First-principles data

Li5N (C2/m), no spin by r²SCAN -> formation energy per atom -0.23 eV atom⁻¹